Calculated properties

OH⁻-mediated Si–O cleavage of Si(OH)3-OGe(OH)3, a cluster model of oxidized SiGe, in aqueous solution, associative attack at 1 molar etchant, with 3 more water molecules included explicitly | LC-ωPBE-D3(BJ)/SMD//B3LYP-D4 (remark: this method missed its lab check; the change with temperature is unreliable) | log10 of the per-bond transition state theory rate in s⁻¹ at 80 °C in 1 M etchant 5.7
water attack on Si(SiH3)2(OH)-H (a cluster analogue of silicon) with Si–H bond rupture in aqueous media, 3 additional explicit water molecules, pure water, associative mechanism | r2SCAN-D4/SMD//B3LYP-D4 (remark: this method missed its lab check; the change with temperature is unreliable) | log10 of the per-bond transition state theory rate in s⁻¹ at 80 °C in pure H2O -0.6 | log10 of the per-bond transition state theory rate in s⁻¹ at 160 °C in pure H2O 0.2
aqueous cleavage of the Ge-H bond of GeH(GeH3)2-H (a cluster model of germanium) by HF2⁻ with NH4⁺, adduct-free direct pathway, 1 M etchant as a preformed complex, 3 added explicit waters | LC-ωPBE-D3(BJ)/SMD//B3LYP-D4 (remark: this method missed its lab check; the change with temperature is unreliable; ωB97M-V's barriers for Ge and SiGe are far above those from measured etch rates) | log10 of the reaction rate per bond in 1/s from the Eyring equation at 80 °C with the preassociated etchant complex at 1 M -8.3
Ge–Cl cleavage of Ge(OH)3-Cl by F⁻ (in water), associative attack at 1 molar etchant, with 3 more water molecules included explicitly | PBE0-D3(BJ)/SMD//B3LYP-D4 (remark: this method missed its lab check; the change with temperature is unreliable) | log10 of the per-bond transition state theory rate in s⁻¹ at 80 °C in 1 M etchant 7.6
the aqueous cleavage of the Si-Sn bond of Si(OH)3-SnH3 (a cluster model of SiGeSn) by HF2⁻, 3 further explicit waters, etchant at 1 mol/L, associative path | PBE0-D3(BJ)/SMD//B3LYP-D4 (remark: this method missed its lab check; the change with temperature is unreliable) | log10 of the per-bond transition state theory rate in s⁻¹ at 80 °C in 1 M etchant 4.4
cleavage of the Si–O bond by aqueous H2PO4⁻ in the Si(OSiH3)(OH)2-OSiH3 cluster model of SiO2, associative attack at 1 molar etchant, with 3 more water molecules included explicitly | LC-ωPBE-D3(BJ)/SMD//B3LYP-D4 (remark: this method missed its lab check; the change with temperature is unreliable) | log10 of the per-bond transition state theory rate in s⁻¹ at 80 °C in 1 M etchant 3.1 | log10 of the per-bond transition state theory rate in s⁻¹ at 160 °C in 1 M etchant 2.9
hydrolytic splitting of the Ge–Ge bond of the Ge model cluster Ge(GeH3)(OH)2-GeH3 in water with the help of HF, with 3 extra water molecules treated explicitly, 1 mol L⁻¹ etchant, direct pathway involving no adduct | PBE0-D3(BJ)/SMD//B3LYP-D4 (remark: this method missed its lab check; the change with temperature is unreliable; ωB97M-V's barriers for Ge and SiGe are far above those from measured etch rates) | log10 of the per-bond transition state theory rate in s⁻¹ at 80 °C in 1 M etchant -9.6
the aqueous oxidation of the Ge-Ge bond of Ge(GeH3)2F-GeH3 (a cluster model of germanium) by peracetic acid, 3 further explicit waters, etchant at 1 mol/L, one-step oxidation | PBE0-D3(BJ)/SMD//B3LYP-D4 (remark: this method missed its lab check; the change with temperature is unreliable; ωB97M-V's barriers for Ge and SiGe are far above those from measured etch rates) | log10 of the per-bond transition state theory rate in s⁻¹ at 80 °C in 1 M etchant -5.6
aqueous-phase H2O2 oxidation of the Ge-H bond in Ge(OH)3-H, 3 additional explicit water molecules, 1 M etchant, stepwise oxidation | r2SCAN-D4/SMD//B3LYP-D4 (remark: this method missed its lab check; the change with temperature is unreliable; ωB97M-V's barriers for Ge and SiGe are far above those from measured etch rates) | log10 of the per-bond transition state theory rate in s⁻¹ at 80 °C in 1 M etchant -2.4
the aqueous cleavage of the Si-O bond of Si(NH2)2(OH)-OSiH3 (a cluster model of silicon oxynitride) by HF with H3O⁺, 3 further explicit waters, etchant at 1 mol/L, its parts already together, associative path | LC-ωPBE-D3(BJ)/SMD//B3LYP-D4 (remark: this method missed its lab check; the change with temperature is unreliable; probably overstates the barrier, as another protonated group would leave first) | log10 of the reaction rate per bond in 1/s from the Eyring equation at 80 °C with the preassociated etchant complex at 1 M 6.7
the aqueous cleavage of the Si-Si bond of SiH(SiH3)2-SiH3 (a cluster model of silicon) by two HF, 3 further explicit waters, etchant at 1 mol/L, its parts already together, associative path | DLPNO-CCSD(T)/CBS//B3LYP-D4 plus ωB97M-V/SMD solvation (remark: this method missed its lab check; the change with temperature is unreliable) | log10 of the reaction rate per bond in 1/s from the Eyring equation at 80 °C with the preassociated etchant complex at 1 M -10.5
the aqueous cleavage of the Ge-Ge bond of GeH(GeH3)F-GeH3 (a cluster model of germanium) by HF, 3 further explicit waters, etchant at 1 mol/L, associative path | ωB97M-V/C-PCM//B3LYP-D4 (remark: this method missed its lab check; the change with temperature is unreliable; ωB97M-V's barriers for Ge and SiGe are far above those from measured etch rates) | log10 of the per-bond transition state theory rate in s⁻¹ at 80 °C in 1 M etchant -13.0
attack of H3PO4(aq) that breaks the Si–N bond of SiF3-NH2 (a cluster representing silicon nitride), associative attack at 1 molar etchant, with 3 more water molecules included explicitly | ωB97M-V/C-PCM//B3LYP-D4 (remark: this method missed its lab check; the change with temperature is unreliable; another path, with a much lower barrier, may be taken instead; ωB97M-V's Si-N barriers are far below those from measured etch rates) | log10 of the per-bond transition state theory rate in s⁻¹ at 80 °C in 1 M etchant 2.9 | log10 of the per-bond transition state theory rate in s⁻¹ at 160 °C in 1 M etchant 4.8
the aqueous oxidation of the Si-Si bond of SiF-Si across the dimer of a nine-atom cage cut from Si(100) and capped with H (a cluster model of silicon) by H2O2, 3 further explicit waters, etchant at 1 mol/L, multistep oxidation | ωB97M-V/C-PCM//B3LYP-D4 (remark: this method missed its lab check; the change with temperature is unreliable) | log10 of the per-bond transition state theory rate in s⁻¹ at 80 °C in 1 M etchant -3.1
cleavage of the Si–Ge bond by HF in water for the SiH(GeH3)(SiH3)-GeH3 cluster model of SiGe, associative attack at 1 molar etchant, with 3 more water molecules included explicitly | LC-ωPBE-D3(BJ)/SMD//B3LYP-D4 (remark: this method missed its lab check; the change with temperature is unreliable; ωB97M-V's barriers for Ge and SiGe are far above those from measured etch rates) | log10 of the per-bond transition state theory rate in s⁻¹ at 80 °C in 1 M etchant -6.4
Si–C bond-breaking reaction of Si(CH2SiH3)(OH)2-CH2SiH3 (a cluster modeling SiC or SiCO) with HF2⁻ in water, associative attack at 1 molar etchant, with 3 more water molecules included explicitly | LC-ωPBE-D3(BJ)/SMD//B3LYP-D4 (remark: this method missed its lab check; the change with temperature is unreliable) | log10 of the per-bond transition state theory rate in s⁻¹ at 80 °C in 1 M etchant -13.6
the aqueous cleavage of the Al-N bond of Al(OH)2(H2O)-NHAl(OH)2(H2O) (a cluster model of AlN) by HF2⁻, 3 further explicit waters, etchant at 1 mol/L, a path on which the metal first binds the new group | DLPNO-CCSD(T)/CBS//B3LYP-D4 plus ωB97M-V/SMD solvation (remark: this method missed its lab check; the change with temperature is unreliable; the metal has fewer neighbors than in many solids, so may react far more easily than its film; the metal may hold too few waters; ωB97M-V's barriers on metals are below measured ones; forms with a further bridge, which can be much lower, were left out) | log10 of the per-bond transition state theory rate in s⁻¹ at 80 °C in 1 M etchant 5.4
HF2⁻-induced rupture of the Ge–Ge bond in the model germanium cluster Ge(GeH3)(OH)2-GeH3 in water with NH4⁺ present, adduct-free direct pathway, 1 M etchant as a preformed complex, 3 added explicit waters | PBE0-D3(BJ)/SMD//B3LYP-D4 (remark: this method missed its lab check; the change with temperature is unreliable; ωB97M-V's barriers for Ge and SiGe are far above those from measured etch rates) | log10 of the reaction rate per bond in 1/s from the Eyring equation at 80 °C with the preassociated etchant complex at 1 M -7.4
the aqueous cleavage of the P-O bond of PO(OH)2-OSi(OH)3 (a cluster model of phosphosilicate glass) by water, 3 further explicit waters, in pure water, associative path | PBE0-D3(BJ)/SMD//B3LYP-D4 (remark: this method missed its lab check; the change with temperature is unreliable) | log10 of the per-bond transition state theory rate in s⁻¹ at 80 °C in pure H2O -7.9 | log10 of the per-bond transition state theory rate in s⁻¹ at 160 °C in pure H2O -4.2
reaction of the SiO2 model cluster SiF3-OSi(OH)3 with two molecules of HF in water that breaks the Si–O bond, microsolvated by 3 additional H2O, c(preassociated etchant) = 1 mol/L, associative path | PBE0-D3(BJ)/SMD//B3LYP-D4 (remark: this method missed its lab check; the change with temperature is unreliable) | log10 of the reaction rate per bond in 1/s from the Eyring equation at 80 °C with the preassociated etchant complex at 1 M 5.0
aqueous cleavage of the Si-O bond of Si(OH)2-O in the ring Si(OH)2O(SiH2O)2 (a cluster model of strained SiO2) by water (helped by H3PO4), associative attack at 1 molar etchant, with 3 more water molecules included explicitly | r2SCAN-D4/SMD//B3LYP-D4 (remark: this method missed its lab check; the change with temperature is unreliable) | log10 of the per-bond transition state theory rate in s⁻¹ at 80 °C in 1 M etchant 1.2 | log10 of the per-bond transition state theory rate in s⁻¹ at 160 °C in 1 M etchant 1.4
the aqueous oxidation of the Ge-Ge bond of Ge(GeH3)F2-GeH3 (a cluster model of germanium) by H2O2, 3 further explicit waters, etchant at 1 mol/L, multistep oxidation | LC-ωPBE-D3(BJ)/SMD//B3LYP-D4 (remark: this method missed its lab check; the change with temperature is unreliable; ωB97M-V's barriers for Ge and SiGe are far above those from measured etch rates) | log10 of the per-bond transition state theory rate in s⁻¹ at 80 °C in 1 M etchant -9.5
the aqueous oxidation of the Ge-Si bond of GeH3-SiH3 (a cluster model of SiGe) by HO2⁻, 3 further explicit waters, etchant at 1 mol/L, multistep oxidation | PBE0-D3(BJ)/SMD//B3LYP-D4 (remark: this method missed its lab check; the change with temperature is unreliable; ωB97M-V's barriers for Ge and SiGe are far above those from measured etch rates) | log10 of the per-bond transition state theory rate in s⁻¹ at 80 °C in 1 M etchant 5.6
wet-etch step in which aqueous HF breaks the Si-O bond of SiH(OH)2-OSiH3 (a cluster representing HSQ), associative attack at 1 molar etchant, with 3 more water molecules included explicitly | r2SCAN-D4/SMD//B3LYP-D4 (remark: this method missed its lab check; the change with temperature is unreliable) | log10 of the per-bond transition state theory rate in s⁻¹ at 80 °C in 1 M etchant 4.3
Si–O bond scission by HF(aq) at SiF2-O in the SiF2O(SiH2O)2 ring model of strained SiO2, associative attack at 1 molar etchant, with 3 more water molecules included explicitly | r2SCAN-D4/SMD//B3LYP-D4 (remark: this method missed its lab check; the change with temperature is unreliable) | log10 of the per-bond transition state theory rate in s⁻¹ at 80 °C in 1 M etchant 6.0
aqueous Si(OSiH3)2(NH2)-OSiH3 + HF reaction (Si–O cleavage, silicon oxynitride cluster model), associative attack at 1 molar etchant, with 3 more water molecules included explicitly | LC-ωPBE-D3(BJ)/SMD//B3LYP-D4 (remark: this method missed its lab check; the change with temperature is unreliable; probably overstates the barrier, as another protonated group would leave first) | log10 of the per-bond transition state theory rate in s⁻¹ at 80 °C in 1 M etchant 6.3
reaction in which peracetic acid oxidizes the Si–Ge bond of the SiGe model cluster SiH(GeH3)(OH)–GeH3 in water, 3 additional explicit water molecules, 1 M etchant, stepwise oxidation | r2SCAN-D4/SMD//B3LYP-D4 (remark: this method missed its lab check; the change with temperature is unreliable; ωB97M-V's barriers for Ge and SiGe are far above those from measured etch rates) | log10 of the per-bond transition state theory rate in s⁻¹ at 80 °C in 1 M etchant 2.6
Si-O hydrolysis step in acidic wet etching of SiO2 (modeled by the Si(OH)3-OSiH3 cluster) with aqueous H3O⁺, associative attack at 1 molar etchant, with 2 more water molecules included explicitly | LC-ωPBE-D3(BJ)/SMD//B3LYP-D4 (remark: this method missed its lab check; the change with temperature is unreliable; probably too high, as the hydronium must stay beside the bond) | log10 of the per-bond transition state theory rate in s⁻¹ at 80 °C in 1 M etchant -0.7 | log10 of the per-bond transition state theory rate in s⁻¹ at 160 °C in 1 M etchant 0.2
Si-Si oxidation in Si(OH)3-SiH3 (Si cluster model) by aqueous H2O2 + NH3, stepwise oxidation by 1 molar preassociated etchant with 3 added explicit waters | ωB97M-V/C-PCM//B3LYP-D4 (remark: this method missed its lab check; the change with temperature is unreliable) | log10 of the reaction rate per bond in 1/s from the Eyring equation at 80 °C with the preassociated etchant complex at 1 M 3.1
oxidation of the germanium model compound GeH2(OH)–GeH3 at its Ge–Ge bond by the HO2⁻ anion in water, 3 extra explicit waters, c(etchant) = 1 mol/L, oxidation in one step | r2SCAN-D4/SMD//B3LYP-D4 (remark: this method missed its lab check; the change with temperature is unreliable; ωB97M-V's barriers for Ge and SiGe are far above those from measured etch rates) | log10 of the per-bond transition state theory rate in s⁻¹ at 80 °C in 1 M etchant 5.5
Si–Si bond cleavage by aqueous OH⁻ at the (100)-like Si(OH)F-Si edge site of the H-terminated Si10 cage cluster, associative attack at 1 molar etchant, with 3 more water molecules included explicitly | LC-ωPBE-D3(BJ)/SMD//B3LYP-D4 (remark: this method missed its lab check; the change with temperature is unreliable) | log10 of the per-bond transition state theory rate in s⁻¹ at 80 °C in 1 M etchant 3.5
aqueous cleavage of the Si-N bond of SiH2(NH2)-NHSiH3 (a cluster model of hydrogen-rich nitride or polysilazane) by F⁻, associative attack at 1 molar etchant, with 3 more water molecules included explicitly | LC-ωPBE-D3(BJ)/SMD//B3LYP-D4 (remark: this method missed its lab check; the change with temperature is unreliable; ωB97M-V's Si-N barriers are far below those from measured etch rates) | log10 of the per-bond transition state theory rate in s⁻¹ at 80 °C in 1 M etchant -0.2